Computed values

We ran PW91 on a neutral O interstitial in ZnO (36 atoms per supercell) and found that its calculated largest energy gap near the Fermi level is 0.648 eV and its calculated ε(lowest unoccupied) − ε(highest occupied) is 0.648 eV. Measurements on undoped ZnO (P63mc) find a band gap of 3.44 eV (0 K).
When the neutral H vacancy in H₂CdO₂ (P3̄m1, trigonal) (30-atom simulation cell, with respect to the elemental phases) is calculated with r2SCAN+D3(BJ), the formation energy E_f is 2.82 eV.
When ordered MgS₀.₅Se₀.₅ (R3̄m, rhombohedral) is calculated with GGA-PBE, the calculated largest energy gap near the Fermi level is 1.928 eV and the calculated ε(lowest unoccupied) − ε(highest occupied) is 1.928 eV.
We ran r2SCAN+rVV10 on W-site Ta in NbWSe₂Te₂ (P6̄m2, hexagonal) (site fraction 1/4) (remark: doubtful) and found that its DOS within ~0.4 eV of EF is 0.519 states/eV per atom.
When rock-salt CaTe is calculated with GGA-PBE, the unit-cell parameter a is 6.399 Å. As measured, it has a = 6.34 Å (rock-salt, 298 K).
When ordered W₀.₅Mo₀.₅N (P6₃/mmc, hexagonal) is calculated with PET-OMat-S (machine-learned potential), the G_Hill is 216.9 GPa, the Young's modulus E in the Hill approximation is 544.1 GPa, the elastic stiffness constant C11 is 635.5 GPa, the elastic stiffness constant C12 is 243.2 GPa, the elastic stiffness constant C13 is 206.8 GPa and the elastic stiffness constant C33 is 739.2 GPa.
We ran WC on a slab model of the (101̄0) surface of MnBi (thickness of about 11 Å, with substitution of the outermost Bi by As) and found that its DOS within ~0.2 eV of EF is 0.477 states/eV per atom, its spin polarisation near the Fermi level is -3.20 % and its maximum spin magnetic moment on a single atom is 3.517 μ_B.
When IrRhZnGe (F4̄3m, cubic) is calculated with GGA-PBE, the unit-cell parameter a is 6.084 Å, the crystallographic density Dx is 12.78 g/cm3, the nearest-neighbor distance averaged over all atoms is 2.634 Å and the smallest interatomic separation is 2.634 Å.